Computed values

| Crystal | Symmetry | Functional | Remark | ΔEf [eV per atom] |
|---|---|---|---|---|
| Y3CBi | No. 127 | OFR2 | doubtful: it includes the strain energy of another functional's geometry | -0.70 |